DFT results

Formula; Symmetry; Functional; Calculated direct band gap [eV]
Sc3MoN4; C2; HSE06; 1.02